DFT results

## ScSb3Se2Te4 [R3m]
SevenNet-0+D3(BJ) (machine-learned potential) results
atomic volume: 28.8 Å³/atom